First-principles data

## Ni2PtV (I-4m2, No. 119)
DFT (r2SCAN) results
atomic volume: 12.2 Å³ per atom

## ordered Cs0.5Li0.5AgCl2 (I-42m, No. 121)
r²SCAN+rVV10 results
atomic volume: 25.9 Å³ per atom